Zn on the Ag site (site 1 of 3) in orthorhombic Li<sub>3</sub>Ag<sub>3</sub>Sn<sub>2</sub> in Pmmm (16.7% Zn) was studied in PW91, where its density of states N(E) averaged over approximately E<sub>F</sub> ± 0.4 eV equals 0.311 states/eV per atom.
cubic Ta<sub>6</sub>HgSn in Pm-3 was studied in DFT (PBE) (remark: doubtful), where its density of states N(E) averaged over approximately E<sub>F</sub> ± 0.4 eV equals 1.187 states/eV per atom.
The neutral Se vacancy (site 1 of 3) in trigonal Hf<sub>2</sub>TiSe<sub>6</sub> in P-3m1 (36-atom cell) was studied in PBE+D3(BJ) (remark: doubtful), where its density of states N(E) averaged over approximately E<sub>F</sub> ± 0.4 eV equals 0.310 states/eV per atom.
monoclinic NbW<sub>2</sub>MoSi<sub>8</sub> in P2/m was studied in DFT-LDA, where its density of states N(E) averaged over approximately E<sub>F</sub> ± 0.4 eV equals 0.213 states/eV per atom.
Neutral O at an interstitial site in monoclinic HfZr<sub>5</sub>N<sub>6</sub> in P2/m (24-atom cell) was studied in DFT (PBEsol), where its density of states N(E) averaged over approximately E<sub>F</sub> ± 0.4 eV equals 0.283 states/eV per atom.
Within r2SCAN meta-GGA, cubic LaB<sub>12</sub> (lanthanum dodecaboride) in Fm-3m is found to have a density of states N(E) averaged over approximately E<sub>F</sub> ± 0.4 eV of 0.082 states/eV per atom.
V substituting for Ti in Hf3ZrTi2N6 in P-1 (1 in 4) was studied in DFT (PBEsol), where its density of states N(E) averaged over approximately E<sub>F</sub> ± 0.4 eV equals 0.370 states/eV per atom, its electron spin polarization in an energy window around E<sub>F</sub> equals -0.13 % and its maximum site-projected spin moment equals 0.762 μ_B.
Within DFT (PBEsol), the neutral B vacancy in orthorhombic InBAl<sub>2</sub>Sb<sub>4</sub> in Pmm2 (32-atom cell) is found to have a density of states N(E) averaged over approximately E<sub>F</sub> ± 0.4 eV of 0.256 states/eV per atom.
Within DFT (PBE), NbTaSi2 in Pmm2 is found to have a density of states N(E) averaged over approximately E<sub>F</sub> ± 0.4 eV of 0.402 states/eV per atom.
Within r2SCAN meta-GGA, the neutral C vacancy (site 2 of 3) in monoclinic ordered Ta<sub>0.6</sub>Nb<sub>0.4</sub>C in C2/m (30-atom cell) is found to have a density of states N(E) averaged over approximately E<sub>F</sub> ± 0.4 eV of 0.323 states/eV per atom.
trigonal YSc<sub>2</sub>N<sub>3</sub> in P-3m1 was studied in DFT (PBE), where its density of states N(E) averaged over approximately E<sub>F</sub> ± 0.4 eV equals 0.039 states/eV per atom.
Li substituting for Fe in bcc Fe in Im-3m (6.25% Li) was studied in DFT (PBEsol), where its density of states N(E) averaged over approximately E<sub>F</sub> ± 0.4 eV equals 1.001 states/eV per atom, its electron spin polarization in an energy window around E<sub>F</sub> equals 14.64 %, its net spin magnetic moment per cell equals 32.52 μ_B and its maximum site-projected spin moment equals 2.277 μ_B.
rock-salt TiN in Fm-3m was studied in DFT (PBE), where its density of states N(E) averaged over approximately E<sub>F</sub> ± 0.4 eV equals 0.397 states/eV per atom.
rhombohedral LiFe<sub>6</sub>Ge<sub>4</sub> in R-3m was studied in r2SCAN meta-GGA (remark: not the ground state), where its density of states N(E) averaged over approximately E<sub>F</sub> ± 0.4 eV equals 0.448 states/eV per atom, its electron spin polarization in an energy window around E<sub>F</sub> equals -15.14 % and its maximum site-projected spin moment equals 2.398 μ_B.
hexagonal TiAs (titanium arsenide) in P6<sub>3</sub>/mmc was studied in DFT (PBEsol), where its density of states N(E) averaged over approximately E<sub>F</sub> ± 0.4 eV equals 0.496 states/eV per atom.
Within DFT (PBEsol), triclinic In<sub>2</sub>BAlSb<sub>4</sub> in P1 is found to have a density of states N(E) averaged over approximately E<sub>F</sub> ± 0.4 eV of 0.107 states/eV per atom.
Hf on the Ta site (6-fold site) in hexagonal Ta<sub>2</sub>VN<sub>3</sub> in P-6 (16.7% Hf) was studied in DFT (PBEsol), where its density of states N(E) averaged over approximately E<sub>F</sub> ± 0.4 eV equals 0.166 states/eV per atom.
Within GFN1-xTB (tight binding), tetragonal Si<sub>2</sub>CGe in P-4m2 is found to have a density of states N(E) averaged over approximately E<sub>F</sub> ± 0.4 eV of 0.133 states/eV per atom.
Neutral antisite W on the Al sublattice (site 3 of 4) in tetragonal Ti<sub>2</sub>WAl<sub>9</sub> in P4/mmm (24-atom cell) was studied in DFT (PBEsol), where its density of states N(E) averaged over approximately E<sub>F</sub> ± 0.4 eV equals 0.594 states/eV per atom.
Within DFT (PBEsol), Ga on the Si site in monoclinic GeSiC in C2/m (25% Ga) is found to have a density of states N(E) averaged over approximately E<sub>F</sub> ± 0.4 eV of 0.088 states/eV per atom.
Within DFT-LDA, S on the C site in trigonal ordered W<sub>0.5</sub>Mo<sub>0.5</sub>C in P-3m1 (1 in 18) is found to have a density of states N(E) averaged over approximately E<sub>F</sub> ± 0.4 eV of 0.275 states/eV per atom.
Within PW91, orthorhombic HfSi<sub>2</sub> (hafnium disilicide) in Fddd is found to have a density of states N(E) averaged over approximately E<sub>F</sub> ± 0.4 eV of 0.317 states/eV per atom.
Mn on the Co site in orthorhombic RhCo in Amm2 (under -1.2% of biaxial strain in the (10-10) plane, 1 in 16) was studied in DFT (PBEsol), where its density of states N(E) averaged over approximately E<sub>F</sub> ± 0.4 eV equals 1.296 states/eV per atom, its electron spin polarization in an energy window around E<sub>F</sub> equals 2.08 %, its net spin magnetic moment per cell equals 34.58 μ_B and its maximum site-projected spin moment equals 1.900 μ_B.
Within DFT-LDA, L12 AgAu<sub>3</sub> is found to have a density of states N(E) averaged over approximately E<sub>F</sub> ± 0.4 eV of 0.288 states/eV per atom.
Within DFT (PBE), O substituting for N in Ta4CN2 in I4/mmm (25% O) is found to have a density of states N(E) averaged over approximately E<sub>F</sub> ± 0.4 eV of 0.397 states/eV per atom.
tetragonal HfWO<sub>4</sub> in P4/mmm was studied in DFT (PBEsol), where its density of states N(E) averaged over approximately E<sub>F</sub> ± 0.4 eV equals 0.613 states/eV per atom.
Within DFT (PBEsol), Fe on the Ni site in orthorhombic nickel germanide in Pnma (6.25% Fe) is found to have a density of states N(E) averaged over approximately E<sub>F</sub> ± 0.4 eV of 0.334 states/eV per atom.
Ge2Sn3 in C2/m was studied in r2SCAN meta-GGA, where its density of states N(E) averaged over approximately E<sub>F</sub> ± 0.4 eV equals 0.142 states/eV per atom.
hexagonal CoBi in P6<sub>3</sub>/mmc was studied in r2SCAN meta-GGA, where its density of states N(E) averaged over approximately E<sub>F</sub> ± 0.4 eV equals 0.856 states/eV per atom.
Vanadium on the Ta site (site 1 of 5) in monoclinic Ta<sub>5</sub>NbC<sub>3</sub> in Cm (20% V) was studied in r2SCAN meta-GGA, where its density of states N(E) averaged over approximately E<sub>F</sub> ± 0.4 eV equals 0.328 states/eV per atom.
orthorhombic MgCu<sub>2</sub>ZnO<sub>4</sub> in Pmmm was studied in DFT (PBEsol), where its density of states N(E) averaged over approximately E<sub>F</sub> ± 0.4 eV equals 0.350 states/eV per atom, its shear modulus (VRH average) equals 65.63 GPa and its Hill-averaged Young's modulus equals 176.3 GPa.
Neutral antisite Cu on the In sublattice in tetragonal Y<sub>2</sub>InCu in P4/mmm (32-atom cell) was studied in DFT (PBEsol), where its density of states N(E) averaged over approximately E<sub>F</sub> ± 0.4 eV equals 0.872 states/eV per atom.